Computed values

According to r²SCAN, Y9Zr10N20 (R-3m, #166) has a total magnetic moment per atom of 0.00 μB/atom.
According to r2SCAN+rVV10, Cs3C14 (P-1) has an E_form of -0.05 eV atom⁻¹.